Computed values

Ta substituting for Nb in ScNbIr6B [F-43m] (1 in 4) was studied in PET-MAD-S 1.6 (machine-learned potential), where its substitutional energy equals -0.3 eV.